With DFT-r2SCAN, we obtain for an H atom (of a hydroxyl; nearest O at 0.972 and 2.10 Å; its O has Zn at 1.95 Å (which has 4 O), Zn at 2.17 Å (4 O), In at 2.27 Å (6 O)) at interstitial H (charge -1; as a hydroxyl; nearest metals Zn at 2.3 Å, In at 2.4 Å, Zn at 2.4 Å, Zn at 2.5 Å and Zn at 2.8 Å) in amorphous InGaZnO4 (a-InGaZnO4) (remark: such values missed their lab check, which had only other elements; a learned potential made the glass; it may ionize in a larger cell; metals trap two of the electrons, and in HSE06 such forms are almost never as stable as charge +1; includes a lasting rearrangement of the glass) a ²H C_Q of 0.277 MHz and an EFG tensor asymmetry of 0.04.